Calculated properties

At the GGA-PBEsol level, Y2NaAgS4 (Pm, no. 6) (remark: doubtful) shows an effective mass of electrons of 0.74 m_e.

At the AM05+SOC level, IrGa2 (Fm-3m, no. 225) shows a density of electronic states g(E) within roughly 0.2 eV on either side of the Fermi level of 0.421 states/eV per atom and a mean Fermi velocity ⟨vF⟩ of 8.400 10⁵ m/s.

At the SevenNet-0 (machine-learned potential) level, MnHfN2 (P3m1) shows a polycrystalline shear modulus in the Voigt-Reuss-Hill approximation of 59.92 GPa, an aggregate Young's modulus Y (VRH) of 160.9 GPa, a stiffness matrix element C11 of 267.6 GPa, a stiffness matrix element C12 of 125.8 GPa, a stiffness matrix element C13 of 120.1 GPa and a stiffness matrix element C33 of 264.4 GPa.

According to rVV10, Sb4Se4TeS (P2/m, no. 10) ((001) biaxial strain, ε = -1%) has a volume of 28.4 Å³/atom.

According to r2SCAN meta-GGA, Pb2Mg2SeSTe2 (Pm, no. 6) (remark: without LO-TO splitting) has a highest Γ-point phonon frequency of 252 1/cm.

At the GGA-PBEsol level, NbCo2B4 (Immm, no. 71) shows a θD from elastic constants of 866.4 K.

According to HSE06 hybrid DFT, Cs4ZnAsP (R3m) has a heat of formation of -0.46 eV/atom.

According to r2SCAN+rVV10, Fe2CrCSn (P4/mmm, no. 123) (-3% [001] uniaxial strain) has a density of electronic states g(E) within roughly 0.2 eV on either side of the Fermi level of 0.727 states/eV per atom, a spin polarisation near the Fermi level of -42.41 % and a maximum local spin moment of 2.255 Bohr magnetons.

At the TM level, YBiO2F2 (P-4m2) shows a median ħω of optical transitions of 6.833 eV.

At the rVV10 level, YIn2Al (P4/mmm) shows a heat of formation of -0.35 eV/atom.

At the SevenNet-l3i5 (machine-learned potential) level, BaSrRuCdO6 (Cm, no. 8) shows a maximum zone-centre vibrational frequency of the computational cell of 671.5 1/cm and a mixing enthalpy with respect to C2/m Sr2RuCdO6 and C2/m Ba2RuCdO6 of 5.852 meV per atom.

At the GGA-PBEsol level, ZrNb3O6 (R-3, no. 148) shows a volume of 13.8 Å³/atom.

At the Stillinger-Weber (force field) level, ZnHg2SSe2 (Cmc21, no. 36) shows a volume of 25.2 Å³/atom.

According to HSE06 hybrid DFT, K2CdZnF6 (Fm-3m, no. 225) has a heat of formation of -2.63 eV/atom.

According to DSH, anhydrous copper nitroprusside (FeCuC5N6O) (biaxially strained by +2.4% in the (001) plane, cell otherwise fixed) has a magnetization M of 0.07 Bohr magnetons per atom.

At the GGA-PBEsol level, NiAl (Pmmn) (on the lattice of NiSi) shows an average nearest-neighbor distance of 2.291 Å and an avg. NN distance at the Al site (6 neighbors) of 2.375 Å.